crystal & symmetry & system & functional & remark & result & experiment \\
\hline
Pb₄SeTe₃ & P4/mmm & - & LDA & - & computed largest spacing between adjacent energy levels near the Fermi level 0.378 eV; computed energy separation between the highest filled and lowest empty states 0.378 eV & - \\
delafossite AgInO₂ & R3̄m & neutral vacant In site (Va_In), 28-atom cell, μi = μi(pure element) & SevenNet-l3i5 (machine-learned potential) & - & defect formation enthalpy ΔHf 6.25 eV & - \\
MgO & Fm-3m & (001) surface, 4.2 Å film & r2SCAN & doubtful: it includes the strain energy of another functional's geometry & surface formation energy 1.16 J m-2 & surface energy 1.15 J/m² (single crystal, (001) face, 298 K, in air, cleavage) \\
S₃Se₂Sn₄Te₃ & - & two-dimensional crystal & PBEsol & - & formation energy -0.24 eV per atom & - \\
AlGaN₂ & P3m1 & neutral Ga-on-Al antisite defect (Ga_Al) (site 1 of 3), 48-atom cell, μi = μi(pure element) & SevenNet-l3i5 (machine-learned potential) & - & defect formation enthalpy ΔHf 1.90 eV & - \\
In₄NP₃ & R3m & (112̄0) facet, d_slab = 6.1 Å & r2SCAN & - & E_vac − E_CBM 4.44 eV & - \\
alpha-Ta & - & (110) facet, d_slab = 13.9 Å & RPBE & doubtful: it includes the strain energy of another functional's geometry & surface formation energy 2.28 J m-2 & Ta (Im-3m): mean surface energy 2.5 J/m² (solid at melting point) \\
AsBrCd₂ & P3m1 & (112̄0) facet, d_slab = 6.7 Å & HSE06 & - & computed minimum vertical band gap 1.849 eV & - \\
Zn2SSe & P3m1 & neutral Zn vacancy (next to 3 S and 1 Se), under +3% of biaxial strain in the (0001) plane, 36-atom cell & PBEsol & doubtful & total magnetic moment per cell 0.248 μ_B; maximum local spin moment 0.045 μ_B & - \\
BiSbSeTe2 & P1 & - & r2SCAN & - & computed largest spacing between adjacent energy levels near the Fermi level 0.240 eV; computed energy separation between the highest filled and lowest empty states 0.240 eV & - \\
rutile (O₂Ti) & - & - & r2SCAN & - & unit-cell edge length a 4.602 Å; c lattice constant 2.961 Å & a = 4.58 Å (rutile) \\
AgCo₃ & Pmmn & (100) facet, d_slab = 8.2 Å & PBEsol & - & surface formation energy 1.91 J m-2 & - \\
Co₂P & Pnma & - & r2SCAN & - & computed band gap 0.00 eV & - \\
CaCdCl₄ & C2/m & - & PET-OMat-S+D3(BJ) (machine-learned potential) & - & compression modulus 19 GPa & - \\
low quartz (O₂Si) & - & - & MS2 & doubtful: it includes the strain energy of another functional's geometry & formation energy -2.69 eV per atom & formation enthalpy -910.7 kJ/mol, or -3.146 eV/atom (alpha quartz, single crystal, 298.15 K) \\
cubic Br₆K₂Pt & - & (111) facet, d_slab = 6.1 Å & PBE & - & E_vac − E_CBM 4.71 eV & - \\
MoNTi & Imma & - & PBEsol & - & unit-cell edge length a 4.143 Å; b 4.254 Å; c lattice constant 8.028 Å; mass density 7.409 g/cm^3; mean distance to the closest neighbouring atom 2.024 Å; separation of the closest pair of atoms 1.990 Å & - \\
W2Te3S & - & sheet & r²SCAN+rVV10 & - & E_vac − E_CBM 3.81 eV & - \\
Cl₄MgZn & P2/m & two-dimensional crystal, 2L & PBE+D3 & - & E_vac − E_VBM 7.89 eV & - \\
GeSb₂Se₂Te₂ & R3m & As replacing Se (As_Se) (3-fold site), 12.5% As doping & vdW-DF-C09 & - & computed energy separation between the highest filled and lowest empty states 0.000 eV & - \\
Ni2ZnCu & Fm-3m & (110) surface, 8.0 Å film & PBEsol & doubtful & near-Fermi-level density of states (DOS, window half-width ≈ 0.2 eV) 0.559 states/eV per atom & - \\
Ba₂BiSbSr₂ & Imm2 & - & LAK & doubtful: it includes the strain energy of another functional's geometry & mixing energy relative to Ba₄BiSb and Sr₄BiSb in the I4mm structure 23.59 meV atom⁻¹ & - \\
Co₃Mn₃Pt₂ & P4mm & Au replacing Pt (Au_Pt) (next to 8 Co and 4 Mn), 25% Au doping & LDA & not the ground state & near-Fermi-level density of states (DOS, window half-width ≈ 0.4 eV) 1.389 states/eV per atom; spin polarization P close to the Fermi level -21.61 %; total magnetic moment per cell 30.59 μ_B; maximum local spin moment 3.234 μ_B & - \\
MgS₂SeZn₂ & P3m1 & (112̄0) facet, d_slab = 7.8 Å & PBEsol+D3(BJ) & - & E_vac − E_CBM 3.61 eV & - \\